Formula, Symmetry, System, experimental value, Theory, Result
IrPt4, I4/m, "gallium substitutional on platinum, 6.25% Ga", -, PBE, a-axis lattice constant 6.231 angstrom; length of lattice vector c 3.949 angstrom; mean dopant–neighbour distance over the 12 closest atoms 2.768 angstrom; relative change in volume per atom -0.299 %
Ba2LaRuO6, R-3, -, -, PBEsol, a-axis lattice constant 6.054 angstrom; length of lattice vector c 14.59 angstrom; density 6.570 g/cc; mean nearest-neighbour distance 2.156 angstrom; average distance between Ba and its 12 nearest neighbours 3.022 angstrom
zinc(II) oxide, F-43m, -, a = 4.463 Å (zinc blende), PBEsol, a-axis lattice constant 4.559 angstrom
GeSi5N8, R-3m, "carbon substitutional on nitrogen (next to 4 Si), 1 in 16", -, PBEsol, a-axis lattice constant 5.529 angstrom; length of lattice vector c 13.75 angstrom; mean dopant–neighbour distance over the 4 closest atoms 1.931 angstrom; relative change in volume per atom 1.086 %